{"compound": "Mg in place of Al at the Σ = 5 (310) symmetric tilt grain boundary (tilt axis [001]) in θ-CuAl₂", "system": "solute on the Al site 1.6 Å away from the interface plane, boundary area of 0.91 nm² per solute atom", "method": "r²SCAN", "remark": "not checked against measurements", "ΔE_seg from a substitutional site in bulk CuAl₂ (negative = attractive) [eV]": -0.11}